When C18H17N3OS (P-1) is calculated with r2SCAN+rVV10, the electron DOS effective mass is 4.5 mₑ, the conduction band effective density of states Nc at 300 K is 2.4e+20 cm⁻³, the energy separation to the next conduction band is 0.13 eV, the hole effective mass mh* is 12 mₑ, the valence-band density-of-states effective mass is 11 mₑ and the effective DOS Nv (T = 300 K) is 9e+20 cm⁻³. We ran r2SCAN+rVV10 on Ag2GeTe3 (Cmc21) and found that its electron DOS effective mass is 0.096 mₑ, its conduction band effective density of states Nc at 300 K is 7.5e+17 cm⁻³, its energy separation to the next conduction band is 0.49 eV, its hole effective mass mh* is 0.62 mₑ, its valence-band density-of-states effective mass is 1.1 mₑ and its effective DOS Nv (T = 300 K) is 2.7e+19 cm⁻³.